formula  case  method  remark  directionally averaged hole effective mass (harmonic mean) [m_0]
rhombohedral perovskite potassium metaniobate  under an applied pressure of 6 GPa  WC  doubtful  1.440